| Compound | Space group | System | Functional | Remark | ΔE_rxn per atom removed (overall reaction) [eV] |
|---|---|---|---|---|---|
| surface-fluorinated monoclinic ZrO2(-111) (F coverage: 18.0 atoms/nm²) | - | reaction Zr* + 4 F* + 2 Ga(NMe2)3(g) → Zr vacancy + ZrF2(NMe2)2(g) + 2 GaF(NMe2)2(g) at a top Zr atom (originally bonded to already come out onto the surface, 6.4 Å from its site, and has 6 F), on a reconstructed surface, cell area 1.33 nm² | HSE06-D3(BJ)//r2SCAN+rVV10 | r2SCAN+rVV10 missed its lab check on which materials etch; the surface has many rebuilt forms, and lower ones may exist; the surface is metastable, as it has a lower form | 3.28 |
| bare CaO(100) | - | reaction Ca* + 2 Hacac(g) → Ca vacancy holding 2 H + Ca(acac)2(g) at a top Ca atom (originally bonded to 5 O), 1.37 nm² cell | r2SCAN+rVV10 | this method missed its lab check on which materials etch | -0.53 |
| LiF(100) slab | - | reaction Li* + F* + Zn(C2H5)2(g) → Li vacancy + Li(C2H5)(g) + ZnF(C2H5)(g) at a top Li atom (originally bonded to 5 F), in-plane supercell area: 1.18 nm2 | HSE06-D3(BJ)//r2SCAN+rVV10 | r2SCAN+rVV10 missed its lab check on which materials etch | 5.76 |
| HfF4(100) slab | - | reaction Hf* + 4 F* + 3 CH3SH(g) → Hf vacancy + HfF(SCH3)3(g) + 3 HF(g) at a top Hf atom (originally bonded to 6 F), in-plane supercell area: 1.52 nm2 | r2SCAN+rVV10 | this method missed its lab check on which materials etch | 6.36 |
| Cl-terminated (-111) surface of monoclinic HfO2 with 9.2 Cl atoms per nm² | - | reaction Hf* + 4 Cl* + PMe3(g) → Hf vacancy + HfCl4(PMe3)(g) at a top Hf atom (originally bonded to 4 O and 3 Cl), in-plane supercell area: 1.31 nm2 | RPBE//r2SCAN+rVV10 | not checked against measurements; includes the strain of a crowded layer; may include a rearrangement of the surface | -2.98 |
| fluorinated (10-10) facet of wurtzite-phase ZnO carrying 11.9 F per square nanometre | - | reaction Zn* + 2 F* + H2O(g) → Zn vacancy + ZnF(OH)(g) + HF(g) at a top Zn atom (originally bonded to 4 F and 1 O), in-plane supercell area: 1.34 nm2 | HSE06-D3(BJ)//r2SCAN+rVV10 | r2SCAN+rVV10 missed its lab check on which materials etch; the surface is metastable, as it has a lower form | 2.87 |
| F-terminated α-Al2O3(0001) (15.3 F/nm²) | - | reaction Al* + 3 F* + CO(g) → Al vacancy + AlF3(CO)(g) at a top Al atom (originally bonded to 3 O and 3 F), in-plane supercell area: 1.37 nm2 | ωB97M-V//r2SCAN+rVV10 | not checked against measurements | 4.05 |
| bulk Y2O3 | Ia-3 | etch reaction 1/2 Y2O3(s) + 3 HCl(g) + pyridine(g) → YCl3(py)(g) + 1.5 H2O(g) (py = pyridine) | RPBE//r2SCAN+rVV10 | only r2SCAN+rVV10 has a lab check's verdict | -1.07 |
| anatase TiO2(101) fluorinated to 10.3 F per nm² | - | reaction Ti* + 4 F* + 3 SiCl4(g) → Ti vacancy + TiFCl3(g) + 3 SiFCl3(g) at a top Ti atom (originally bonded to 4 O and 2 F), in-plane supercell area: 1.16 nm2 | ωB97M-V//r2SCAN+rVV10 | r2SCAN+rVV10 missed its lab check on which materials etch | 2.77 |
| bulk Co | P63/mmc | etch reaction Co(s) + 2 HCl(g) + 2 NH3(g) → CoCl2(NH3)2(g) + H2(g) | r2SCAN+rVV10 | another spin state is close in energy | -1.44 |
| HfF4(100) slab | - | reaction Hf* + 4 F* + 4 Ga(NMe2)3(g) → Hf vacancy + Hf(NMe2)4(g) + 4 GaF(NMe2)2(g) at a top Hf atom (originally bonded to 6 F), in-plane supercell area: 1.52 nm2 | r2SCAN+rVV10 | this method missed its lab check on which materials etch | 5.48 |
| α-AlF3(01-12) with one added AlF3 unit | - | reaction Al* + 3 F* + H2(g) → AlHF2(g) + HF(g) at the added Al atom (originally bonded to 5 F), 1.92 nm² cell | r2SCAN+rVV10 | this method missed its lab check on which materials etch | 5.14 |
| adatom on Ru(0001) | - | reaction Ru* + 2 CO(g) → Ru(CO)2(g) at the added Ru atom (originally bonded to 3 Ru), in-plane supercell area: 1.57 nm2 | r2SCAN+rVV10 | not checked against measurements | 0.49 |
| bulk MnCl2 | R-3m | etch reaction MnCl2(s) + 2 NH3(g) → MnCl2(NH3)2(g) | rev-vdW-DF2//r2SCAN+rVV10 | only r2SCAN+rVV10 has a lab check's verdict | 0.08 |
| ScF3(100) at its fivefold site | - | reaction Sc* + 3 F* + 2 HBr(g) → Sc vacancy + ScFBr2(g) + 2 HF(g) at a top Sc atom (originally bonded to 5 F), 1.62 nm² cell | r2SCAN+rVV10 | this method missed its lab check on which materials etch; the vacancy's form may be peculiar to r2SCAN+rVV10 | 5.57 |
| bulk ZnCl2 | Pna21 | etch reaction ZnCl2(s) + 2 PMe3(g) → ZnCl2(PMe3)2(g) | RPBE//r2SCAN+rVV10 | only r2SCAN+rVV10 has a lab check's verdict | -0.80 |
| amorphous-phase ZrF4 | - | reaction Zr* + 4 F* + HCl(g) → Zr vacancy + ZrF3Cl(g) + HF(g) at a top Zr atom (originally bonded to 6 F), in-plane supercell area: 1.39 nm2 | ωB97M-V//r2SCAN+rVV10 | r2SCAN+rVV10 missed its lab check on which materials etch; one site of one small amorphous model | 3.19 |
| NiCl2(10-14) plus one NiCl2 unit | - | reaction Ni* + 2 Cl* + 2 Hacac(g) → Ni(acac)2(g) + 2 HCl(g) at the added Ni atom (originally bonded to 4 Cl), in-plane supercell area: 1.44 nm2 | HSE06-D3(BJ)//r2SCAN+rVV10 | r2SCAN+rVV10 missed its lab check on which materials etch; another spin state is close in energy | 1.17 |
| PbF2 bulk | Fm-3m | etch reaction PbF2(s) + CH4(g) → PbF(CH3)(g) + HF(g) | ωB97M-V//r2SCAN+rVV10 | only r2SCAN+rVV10 has a lab check's verdict | 4.02 |
| bixbyite-structure In2O3(111) fluorinated to 3.4 F per nm² | - | reaction In* + 3 F* + 3 Si(CH3)3(OCH3)(g) → In vacancy + In(OCH3)3(g) + 3 SiF(CH3)3(g) at a top In atom (originally bonded to 3 O and 3 F), in-plane supercell area: 1.78 nm2 | r2SCAN+rVV10 | this method missed its lab check on which materials etch | 6.08 |
| six-coordinated surface site of GaF3(01-12) | - | reaction Ga* + 3 F* + 3 CH4(g) → Ga vacancy + Ga(CH3)3(g) + 3 HF(g) at a top Ga atom (originally bonded to 6 F), in-plane supercell area: 2.01 nm2 | ωB97M-V//r2SCAN+rVV10 | r2SCAN+rVV10 missed its lab check on which materials etch | 7.20 |
| MgCl2 bulk | R-3m | etch reaction MgCl2(s) + NMe3(g) → MgCl2(NMe3)(g) | ωB97M-V//r2SCAN+rVV10 | only r2SCAN+rVV10 has a lab check's verdict | 1.31 |
| InF3(01-12) | - | reaction In* + 3 F* + 2 HBr(g) → In vacancy + InFBr2(g) + 2 HF(g) at a top In atom (originally bonded to 6 F), 1.17 nm² cell | rev-vdW-DF2//r2SCAN+rVV10 | r2SCAN+rVV10 missed its lab check on which materials etch | 2.65 |
| bulk NiF2 | P42/mnm | etch reaction NiF2(s) + CH4(g) → NiF(CH3)(g) + HF(g) | r2SCAN+rVV10 | - | 4.83 |